At the r²SCAN level, an In atom (bonded to 6 O; to 5 O without the defect; 3.80 Å from the defect) at interstitial H (charge -1; as H on metal; nearest metals Ga at 1.6 Å, Zn at 1.8 Å, Zn at 2.9 Å, Ga at 3.1 Å and Zn at 3.5 Å) in am-InGaZnO4 (remark: not checked against measurements; a learned potential made the glass; usually not the lowest form at this charge; includes a lasting rearrangement of the glass; without the cell's charged background, about 0.2 eV higher per unit of positive charge; with the core hole its sign may differ) shows a ΔEB(In 1s, initial state) with respect to the pristine-film In average of -0.23 eV and an In 1s binding energy shift in the initial-state approximation, relative to the same atom without the defect of -0.22 eV.